First-principles data

Formula	Case	Method	Remark	Result
amorphous In-Zn-O with In:Zn = 1:3	Zn atom (bonded to 5 O; 3.67 Å from the defect) at interstitial H (charge -1; as H on metal; nearest metals Zn at 1.6 Å, Zn at 1.9 Å, In at 2.2 Å, Zn at 3.0 Å and Zn at 3.1 Å)	r²SCAN	such values missed their lab check; a learned potential made the glass; usually not the lowest form at this charge	⁶⁷Zn quadrupolar coupling constant C_Q 10.6 MHz; quadrupole asymmetry parameter η 0.46
amorphous In-Ga-Zn-O (In:Ga:Zn = 2:1:3)	Zn atom (bonded to 4 O at 1.87 to 2.04 Å) (the higher in coupling of 2 such), defect-free, quenched sample 7	LAK on r2SCAN geometries	such values missed their lab check; a learned potential made the glass	⁶⁷Zn quadrupolar coupling constant C_Q 20.7 MHz
amorphous In-Ga-Zn oxide (In:Ga:Zn = 2:1:2)	Zn atom (bonded to 4 O at 1.91 to 2.02 Å) (the highest in coupling of 3 such), defect-free, quenched sample 6	r2SCAN with semicore states	such values missed their lab check; a learned potential made the glass	⁶⁷Zn quadrupolar coupling constant C_Q 17.3 MHz
amorphous Ga-Zn-O with Ga:Zn = 1:2	Zn atom (bonded to 4 O; 2.46 Å from the defect) at an O vacancy (charge 0; the missing O was bonded to 1 Ga and 3 Zn; nearest metals Zn at 1.4 Å, Ga at 1.7 Å, Zn at 2.5 Å, Zn at 2.7 Å and Zn at 2.8 Å)	HSE06 on r2SCAN geometries	such values missed their lab check; a learned potential made the glass	⁶⁷Zn quadrupolar coupling constant C_Q 39.5 MHz
amorphous Ga-Zn-O with Ga:Zn = 1:1	Zn atom (bonded to 4 O at 1.91 to 2.11 Å), defect-free, quenched sample 4	LAK on r2SCAN geometries	such values missed their lab check; a learned potential made the glass	⁶⁷Zn quadrupolar coupling constant C_Q -31.1 MHz
amorphous In-Zn oxide (In:Zn = 1:1)	Zn atom (bonded to 4 O at 1.90 to 2.00 Å), defect-free, quenched sample 6	LAK on r2SCAN geometries	such values missed their lab check; a learned potential made the glass	⁶⁷Zn quadrupolar coupling constant C_Q 17.9 MHz
amorphous In-Ga-Zn-O (In:Ga:Zn = 1:3:6)	Zn atom (bonded to 4 O; 3.48 Å from the defect) at interstitial H (charge +1; as a hydroxyl; nearest metals Zn at 2.3 Å, Zn at 2.4 Å, Zn at 2.5 Å, Ga at 2.8 Å and Zn at 2.8 Å)	LAK on r2SCAN geometries	such values missed their lab check; a learned potential made the glass	⁶⁷Zn quadrupolar coupling constant C_Q 16.8 MHz
amorphous Ga-Zn-O with Ga:Zn = 1:5	Zn atom (bonded to 4 O; 3.88 Å from the defect) at an O vacancy (charge 0; the missing O was bonded to 1 Ga and 3 Zn; nearest metals Ga at 1.4 Å, Zn at 1.7 Å, Zn at 2.0 Å, Zn at 2.3 Å and Zn at 3.4 Å)	HSE06 on r2SCAN geometries	such values missed their lab check; a learned potential made the glass	⁶⁷Zn quadrupolar coupling constant C_Q -19.0 MHz
amorphous In-Zn-O with In:Zn = 1:5	Zn atom (bonded to 4 O at 1.96 to 2.04 Å) (the higher in coupling of 2 such), defect-free, quenched sample 6	LAK on r2SCAN geometries	such values missed their lab check; a learned potential made the glass	⁶⁷Zn quadrupolar coupling constant C_Q 31.1 MHz
amorphous Ga-Zn oxide (Ga:Zn = 5:1)	Zn atom (bonded to 4 O; 2.82 Å from the defect) at interstitial H (charge -1; as H on metal; nearest metals Zn at 1.7 Å, Ga at 1.7 Å, Zn at 2.8 Å, Ga at 3.1 Å and Ga at 3.1 Å)	HSE06 on r2SCAN geometries	such values missed their lab check; a learned potential made the glass; usually not the lowest form at this charge	⁶⁷Zn quadrupolar coupling constant C_Q -17.6 MHz
amorphous In-Ga-Zn-O (In:Ga:Zn = 1:1:2)	Zn atom (bonded to 4 O; 2.24 Å from the defect) at an O vacancy (charge +2; the missing O was bonded to 4 Zn; nearest metals Zn at 1.9 Å, Zn at 2.2 Å, Zn at 2.4 Å, Zn at 2.7 Å and Zn at 2.9 Å)	r²SCAN	such values missed their lab check; a learned potential made the glass	⁶⁷Zn quadrupolar coupling constant C_Q 28.1 MHz; quadrupole asymmetry parameter η 0.67
amorphous In-Ga-Zn-O (In:Ga:Zn = 5:1:6)	Zn atom (bonded to 4 O at 1.92 to 1.99 Å), defect-free, quenched sample 5	r2SCAN with semicore states	such values missed their lab check; a learned potential made the glass	⁶⁷Zn quadrupolar coupling constant C_Q 21.4 MHz